Simulation summary

compound, symmetry, case, method, remark, result
β-Ga2O3, C2/m, Sn on Ga's site next to Zr on Ga's site, HSE, at or just beyond a band edge in HSE06, (+2/0) defect level above the top of the valence band 4.28 eV; (+2/0) defect level below the bottom of the conduction band -0.10 eV
trirutile-type Li2GeF6, -, germanium interstitial, r²SCAN with HSE06 band edges, further charges may be stable, (+4/+2) defect level above the top of the valence band 2.67 eV; (+4/+2) defect level below the bottom of the conduction band 6.14 eV; (+2/0) defect level above the top of the valence band 5.72 eV; (+2/0) defect level below the bottom of the conduction band 3.09 eV